First-principles data

DFT (PBE) run on Al2AsSb (P3m1), +3% uniaxial strain along [1-100] finished: mean atomic volume = 27.2 A^3/atom
PET-OMat-S (machine-learned potential) run on Al4Ga3P2As5 (Cm, monoclinic), -1% biaxial strain in the (010) plane finished: total energy per atom referenced to zero strain = 2.183 meV/atom, mean in-plane stress σ∥ (positive = tensile) = -1.510 GPa
DFT (PBEsol) run on Zn7SSe6 (Imm2), +2.4% uniaxial strain along [100] finished: mean atomic volume = 22.1 A^3/atom
SevenNet-0+D3(BJ) (machine-learned potential) run on zinc germanium nitride (R3m, rhombohedral) finished: Hill-averaged shear modulus GH = 66.17 GPa, E_VRH = 174.8 GPa, elastic tensor component C11 = 265.9 GPa, elastic tensor component C12 = 120.1 GPa, elastic tensor component C13 = 95.17 GPa, elastic tensor component C33 = 310.6 GPa
r2SCAN meta-GGA run on CoAg (Pm-3m) finished: DOS(EF) = 1.138 states/eV per atom, mean Fermi velocity ⟨vF⟩ = 3.133 10⁵ m/s, electron spin polarization in an energy window around EF = -71.69 %, largest single-site spin moment (m_max) = 2.032 Bohr magnetons
HSE06@PBE run on AlY2N3 (P-3m1, trigonal), at 8 GPa finished: calculated minimum direct band gap = 2.550 eV
r²SCAN+rVV10 run on ReMoS3Se (P3m1) finished: calculated VBM–CBM gap = 0.00 eV
HSE06 hybrid DFT run on CaSrTi2O6 (P4mm) finished: calculated VBM–CBM gap = 3.31 eV
DFT (PBE) run on Ni3Pt2Fe5 (P2/m, monoclinic), at 12 GPa finished: calculated VBM–CBM gap = 0.00 eV
DFT (PBE) run on Fe4Mn (I4/mmm, tetragonal), -1% biaxial strain in the (001) plane (remark: doubtful) finished: mean atomic volume = 11.2 A^3/atom
DFT (PBEsol) run on scandium tantalate (P21, monoclinic), +4.5% biaxial strain in the (100) plane finished: CBM effective mass = 1.43 m0
revPBE run on B1 tantalum carbide, +3% uniaxial strain along [001], other dimensions held (remark: doubtful) finished: total energy per atom referenced to zero strain = 21.28 meV/atom